Calculated properties

Interstitial P in TaN in P-6m2 (most stable site, P takes a site of N and pushes that atom out, P next to 1 N and 6 Ta, host N displaced off the lattice sites) was studied in r²SCAN, where its shortest P-N distance equals 2.14 Å, its shortest P-Ta distance equals 2.32 Å and its distance of P from the nearest ideal N site (a vacated one) equals 0.01 Å.